formula & space group & case & method & remark & result \\
\hline
gallium mononitride & P6$_{3}$mc, No. 186 & PKA on the Ga sublattice, wurtzite (B4), 4-fold coordinated by N, 192-atom box at 0 K, initial momentum tilted about 3° from [11-20] and 33° from the bond vector toward a neighbor, with the Ga atom 3.2 Å ahead lying 0.2 Å off the recoil axis & r²SCAN molecular dynamics & the pseudopotentials are a few % off in the closest collision & maximum kinetic energy of any atom other than the PKA at a recoil energy of 67.5 eV 30.9 eV; maximum kinetic energy of any atom other than the PKA at a recoil energy of 74 eV 35.2 eV \\
indium gallium zinc oxide & - & PKA on the O sublattice, layered, Ga/Zn ordered, cell edges b < a < c, bound to 2 Ga and 2 Zn, 182 atoms in the cell, 0 K, PKA direction [-0.03 -1 -0.16] (44° from the nearest bond direction), aimed 0.7 Å wide of the Ga atom 3.9 Å ahead & r²SCAN molecular dynamics & - & maximum kinetic energy of any atom other than the PKA at a recoil energy of 11.9 eV 1.3 eV; maximum kinetic energy of any atom other than the PKA at a recoil energy of 14.3 eV 1.4 eV \\
GaSb & F-43m & recoiling Ga atom, bonded to 4 Sb, 144-atom cell at 0 K, kicked about 3° off [-1-1-1], 68° from pointing at a bonded neighbour, on a line that passes 2.3 Å from the Sb atom 4.5 Å ahead & r²SCAN molecular dynamics & - & maximum kinetic energy of any atom other than the PKA at a recoil energy of 5.76 eV 1.7 eV; maximum kinetic energy of any atom other than the PKA at a recoil energy of 6.31 eV 0.2 eV; maximum kinetic energy of any atom other than the PKA at a recoil energy of 6.91 eV 0.2 eV \\